Simulation summary

Formula	Space group	System	Functional	Remark	Result
BeHg2PbS4	P-42m	-	PBEsol	-	computed band gap 0.2 eV
Ga$_{8}$P$_{7}$As	Cm	neutral vacant phosphorus site (Va$_{\mathrm{P}}$) (site 7 of 7), 32-atom cell, chemical potentials of the pure elements	SevenNet-0 (machine-learned potential)	-	formation energy 2.5 eV
VW2Si6	C222	(001) surface, 19.3 Å film	PBEsol	-	surface energy 2.4 J/m²
TaWN(10-10)	P31m	9.0 Å thick film	r2SCAN+D3(BJ)-ATM	-	surface energy 2.9 J/m²
Na3Sr2CaSb2Bi	Amm2	(010) surface, 13.9 Å film	HISS	-	computed smallest direct gap 0.933 eV
VPt3SSe7	Pm	neutral S-on-Pt antisite (site 2 of 3), 24-atom cell	N12	-	density of states within about 0.4 eV of the Fermi level 0.354 states/eV per atom; spin polarisation near the Fermi level 39.74 %; net spin moment of the cell 2.586 μB; largest spin moment on one atom 1.294 μB
Cd$_{2}$HgTe$_{3}$(100)	Pmn2$_{1}$	9.2 Å thick film	GAM	doubtful: it includes the strain energy of another functional's geometry	surface energy 0.1 J/m²
GaAl$_{2}$C	P6$_{3}$/mmc	-	MACE-MPA-0 (machine-learned potential)	-	shear modulus (Hill average) 36.98 GPa; Young's modulus (Hill average) 96.92 GPa; elastic constant C11 175.6 GPa; elastic constant C12 58.22 GPa; elastic constant C13 26.27 GPa; elastic constant C33 194.7 GPa
LiAgPbMnCl6	R3	-	HISS	-	computed band gap 4.9 eV
Sr$_{2}$Cu$_{6}$As$_{5}$(101)	I4/mmm	8.2 Å thick film	r2SCAN+rVV10+SOC	doubtful: it includes the strain energy of another functional's geometry	surface energy 0.9 J/m²
Mo$_{4}$S$_{5}$Te$_{3}$	Pm	tellurium-site antimony (Sb$_{\mathrm{Te}}$) (site 1 of 3), substitution level 1/6	r2SCAN	-	computed widest gap near the Fermi level 0.534 eV; computed gap between filled and empty levels 0.000 eV
IrCo7Ni2	C2/m	(110) surface, 9.8 Å film	PBEsol	-	work function 4.5 eV
vanadium monoxide (VO)	P4/nmm	(100) surface, 4.2 Å thick film	HSE06	doubtful: it includes the strain energy of another functional's geometry	surface energy 1.1 J/m²
RhPd8	I4/mmm	-	PBEsol	-	bulk modulus 214 GPa
BaNi$_{2}$Ga$_{2}$(100)	I4/mmm	6.2 Å thick film	HSE06	-	computed band gap 0.0 eV
SrPb$_{2}$Te$_{2}$Se	Immm	-	mTASK	-	hole mass (harmonic mean over directions) 0.199 m_e